Computed values

optB88-vdW run on ordered Cd0.2Zn0.8Se [I-4m2], using the PbZn4Se5 cell parameters finished: mean electron effective mass = 0.07 electron masses
rSCAN run on wurtzite CdTe [P63mc], +2.4% shear, axes [11-20] and [1-100] finished: mean electron effective mass = 0.09 electron masses [experimental value: unstrained CdTe (cubic, F-43m): electron mass 0.093 m_e]
r2SCAN meta-GGA run on chalcopyrite AgGaTe2, under biaxial strain of +1.5% in the (001) plane finished: mean electron effective mass = 0.08 electron masses
MGGAC run on C26H18Se2 [P-1], pressurized to 2 GPa (remark: doubtful) finished: mean electron effective mass = 6.99 electron masses